## tetragonal tin monoxide, Mn_i defect, chemical potentials referenced to the elemental phases
rev-vdW-DF2 with HSE06 band edges results
remark: an unsure finite-size correction; a lower state may be missing; not checked against measurements
formation energy for EF in the middle of the band gap: 2.07 eV
lowest-formation-energy charge state at midgap: 1 e

## SiF4 on Si(111) whose top Si atoms each carry one Cl, 0.87 intact molecules per nm²
r2SCAN+rVV10 results
minimum nonbonded F(ads)···Cl(surf) distance: 3.32 angstrom
largest Si-F bond length change upon adsorption: 0.001 angstrom

## Al substituting for Ta at the (11-21) twin boundary in WC-type TaN, one solute atom per 0.66 nm²
RPBE results
remark: not checked against measurements
segregation energy at the most stable site, relative to a substitutional site in bulk TaN (negative = favorable segregation): -1.31 eV

## trimolybdenum silicide [#223], vacancy-mediated migration of Cr, on the Mo sublattice, in a pair with one Mo vacancy
DFT (r2SCAN) results
remark: not checked against measurements
solute–vacancy binding energy (positive = attractive): 0.02 eV

## perovskite SrTiO3 with 6 Sr replaced by Ca and 6 Ti by Hf in a supercell of 8 formula units, single SQS realization, relaxed to zero stress then held at constant strain, P1 symmetry, a ≤ b ≤ c in the pseudocubic frame, monodomain state at 0 K
DFT (LDA) results
remark: the same calculation in r2SCAN+rVV10 missed its lab check; the perovskite cell's tilts and polarity may come from its cation order; the cell is polar, so this may be a frozen ferroelectric's response; omits the quantum motion that keeps real SrTiO3 non-polar
smallest eigenvalue of the static dielectric tensor: 27.1
intermediate principal static dielectric constant: 35.0
largest principal zero-frequency dielectric constant: 55.5

## Ga-site vacancy with 2 H atoms added, near the interface of Al2O3 on (0001) GaN, in the GaN, 3.4 Å away from interface 1 with Al2O3, gallium face (0001)
HISS results
remark: one site in one model; not checked against measurements
total detachment energy of 2 H to free atoms at unchanged charge state 0: 9.84 eV
total detachment energy of 2 H to free atoms at unchanged charge state -1: 10.33 eV
binding energy w.r.t. 2 gas-phase H atoms (positive when bound), Fermi level at the conduction band edge of GaN: 6.56 eV

## gas-phase reaction of Co(acac)2 with SiH2Cl2 to form Co(SiHCl2)(acac) and acetylacetone (Hacac), Hacac: acetylacetone (enol), acac: acetylacetonate
ωB97M-V//ωB97X-D3(BJ) results
remark: not checked against measurements; the saddle lies below the separated products
ΔH_act at 298 K (quartet PES, separated reactants as zero): 145.2 kJ mol⁻¹

## initially clean Ir(100) after adsorption of 0.9 N atoms per nm², 1.18 nm² supercell
r2SCAN+rVV10 results
remark: from a provisional projection
avg. ICOHP (Ir–Ir back bonds, intact), before modification, surface Ir binding 1 added N: -1.62 eV
final-state average ICOHP of the unbroken back bonds to Ir of surface Ir atoms having 1 added N neighbors: -1.42 eV

## hydroxylated anatase TiO2(001) surface (4.7 terminal OH/nm²), adsorbed product of the step O-H* + Ti(NEt2)4 → O-Ti(NEt2)3* + HNEt2, coverage 0.78 × 10¹⁴ cm⁻²
r2SCAN on r2SCAN+rVV10 geometries results
remark: the real surface's full reconstruction is left out; the product may have lower forms
ΔVL on adsorption with respect to the adsorbate-free substrate: -0.64 eV

## zinc-blende gallium phosphide [#216], Ta_Ga defect, charge 0, spin 1, about Td symmetry, nucleus: Ga with 4 P at 2.35 to 2.37 Å, 3.89 Å from the atom with the most spin, mean of 12 alike
DD-PBE0 on HSE06 geometries results
remark: the isotropic part lacks core polarization
Fermi contact term for ⁶⁹Ga: 90.6 MHz
⁶⁹Ga anisotropic hyperfine parameter b (A∥ = a + 2b): 2.81 MHz

## glassy LaAlO3, reaction Al-O + HCl → Al-Cl + H-O of one molecule with one Al-O bond, Al–O scission at a site chosen as representative, 1.73 Å bond, target Al bound to 4 O, leaving-group O shared by 2 Al and 2 La at 84°, 118° and 131° to the cleaved bond
PBE0-D3(BJ) on r2SCAN+rVV10 geometries results
remark: the same calculation in r2SCAN+rVV10 missed its lab check on reaction energies; a learned potential made the glass; other bonds change too; the search is unsure in glasses with a metal; the molecule falls apart with no barrier; the attacked bond doesn't fully break; includes a lasting rearrangement of the glass
ΔEr with respect to the isolated gas molecule and the empty glass host (exothermic if < 0): 0.40 eV

## Ge(110) with H termination away from the reaction site, reaction Ga(CH3)2* + H* → GaCH3* + CH4(g) (elimination from an adsorbed fragment; the group's CH3 leaves with the other site's H) at two bonded surface atoms (Ge-Ga(CH3)2 and Ge-H), 1.36 nm² supercell
r2SCAN+rVV10 results
remark: not checked against measurements
Ea: 1.81 eV
reverse barrier from the adsorbed products: 1.34 eV

## W(CO)6 on GaN(0001) with the top Ga atoms 75% NH2- and 25% NH3-covered, 0.95 intact molecules per nm²
RPBE-D3//r2SCAN+rVV10 results
remark: not checked against measurements; the slab has an unscreened polarization field
adsorption energy (negative if bound): -0.43 eV

## tetragonal BTO, Ni_Ti defect, optimal growth conditions for doping, Ni at -1 eV and Ti at -8.26 eV on a chemical-potential scale where the pure elements are 0
r2SCAN with HSE06 band edges results
remark: the perfect host is probably unstable at 0 K; a lower state may be missing; not checked against measurements
E_form at the VBM (q = +2): 0.68 eV

## monoclinic Hf0.5Zr0.5O2, space group P21/c, with Ba on 6.25% and Nb on 12.5% of cation sites, zero pressure, one Hf13Zr13Nb4Ba2O64 SQS
r2SCAN+rVV10 results
remark: the monoclinic phase is strongly distorted
effective coordination number (ECN) of Nb: 5.8
average first-shell bond length of Nb: 2.006 angstrom
effective coordination number (ECN) of Hf: 6.3
average first-shell bond length of Hf: 2.114 angstrom
effective coordination number (ECN) of Zr: 6.3
average first-shell bond length of Zr: 2.131 angstrom

## amorphous GeS2, reaction S-S + H2O → S-OH + H-S of one molecule with one S-S bond, at one 2.05 Å bond picked as typical, with the attacked S bonded to 1 S and 1 Ge, and the leaving S to 1 S and 1 Ge at an angle of 101° to the bond, in the product
r2SCAN+rVV10 results
remark: a learned potential made the glass
separation between the attacked S and the departing S: 3.03 angstrom
d(S–O) between the attacked atom and the O from the molecule: 1.66 angstrom
internuclear distance r from the transferred H to the O of the attacking molecule: 4.86 angstrom
d(S_leaving–H_transferred): 1.36 angstrom

## surface step NH3* + O* → NH2* + OH* on the Sc/Si-terminated (010) surface of ScSi, indexed with axes c < a < b
optB88-vdW//rev-vdW-DF2 results
remark: not checked against measurements
surface reaction energy ΔE, each adsorbate in its own cell: -0.61 eV

## Ag at the Rh(111)/α-Al2O3(0001) coincidence interface with Al-terminated α-Al2O3, solute coverage 1 atom per 0.75 nm², 3:1 coincidence cell, 30° rotation, Al2O3 strained -2.2% and -2.2%
RPBE results
remark: the same calculation in r2SCAN missed its lab check; an idealized interface, with no sites tried inside the Al2O3; the cell's two interfaces act on each other across the thin layer
free-surface minus interface segregation energy per solute atom (Rice-Wang, negative = embrittling), with the solute on the Rh fracture surface: -0.64 eV

## the reaction CH3NCH* + O* → CH3NC* + OH* on Ni(111)
harmonic transition-state theory on RPBE//rev-vdW-DF2 results
log10 k_fwd (s⁻¹ per site, unit coverages) at 200 °C: 1.8
log10 k_fwd (s⁻¹ per site, unit coverages) at 300 °C: 4.0
log10 k_fwd (s⁻¹ per site, unit coverages) at 400 °C: 5.5
300 °C reverse rate constant per site at unit coverages, log10(k/s⁻¹): -0.2

## hydroxylated bixbyite In2O3(111), with 3.4 bridging OH per nm², reaction O-Sn(tBu)(NMe2)2* + H2O → O-Sn(tBu)(NMe2)(OH)* + HNMe2 (co-reactant's ligand exchange; following O-H* + Sn(tBu)(NMe2)3 → O-Sn(tBu)(NMe2)2* + HNMe2; the grafted Sn is bonded to one O of the surface), 1.78 nm² cell
HSE06-D3(BJ)//r2SCAN+rVV10 results
remark: not checked against measurements
ΔE_ads before reaction (negative if bound): -0.75 eV
energy of reaction between isolated reactants and isolated products: 0.19 eV
reaction energy at the most stable site found, from separated reactants to separated products: -0.16 eV
pre-desorption reaction energy, from separated reactants to adsorbed products: -0.08 eV
energy required to desorb the gaseous product: 0.28 eV

## amorphous Ga-Zn oxide (Ga:Zn = 1:5), O atom (bonded to 1 Ga and 2 Zn; 3.18 Å from the defect) at an O vacancy holding one H (charge +1; as H on metal; the missing O was bonded to 4 Zn; nearest metals Zn at 1.9 Å, Zn at 2.0 Å, Zn at 2.0 Å, Zn at 2.4 Å and Zn at 3.1 Å)
DFT (r2SCAN) results
remark: such values missed their lab check; a learned potential made the glass
¹⁷O QCC (C_Q): 4.68 MHz
quadrupolar asymmetry: 0.24

## non-crystalline In–Ga–Zn oxide with [In]:[Ga]:[Zn] = 3:2:1, Ga atom (bonded to 5 O at 1.85 to 2.07 Å), quenched, defect-free, sample ID 7
HSE06 on r2SCAN geometries results
remark: such values missed their lab check; a learned potential made the glass
C_Q(⁷¹Ga): -28.0 MHz

## exit-channel complex of the protolysis WH(O)F3(g) + H2(g) → WH2(O)F2(g) + HF(g), spin singlet
ωB97X-D3(BJ) results
W–F distance (bond broken in the reaction): 2.59 angstrom
tungsten-fluorine bond order from Mayer analysis for the bond that the reaction breaks: 0.14
length of the H-H bond cleaved in the reaction: 2.83 angstrom
Mayer BO for the H-H bond that undergoes cleavage: 0.00
separation of the tungsten and hydrogen atoms between which the reaction forms a bond: 1.70 angstrom
Mayer bond order for the tungsten–hydrogen bond established in the course of the reaction: 0.95

## a-GaZnO (Ga:Zn = 2:1), Ga atom (neighbours O at 1.86, 1.90, 1.95 and 2.27 Å; H at 1.55 Å; nearest metal Ga at 2.86 Å; 1.55 Å from the defect) at an O vacancy holding one H (charge +1; as H on metal; the missing O was bonded to 2 Ga and 1 Zn; nearest metals Ga at 1.7 Å, Zn at 3.0 Å, Ga at 3.0 Å, Ga at 3.2 Å and Ga at 3.5 Å)
DFT (r2SCAN) results
remark: such values missed their lab check; a learned potential made the glass; includes a lasting rearrangement of the glass
C_Q(⁷¹Ga): -28.7 MHz
quadrupolar asymmetry: 0.22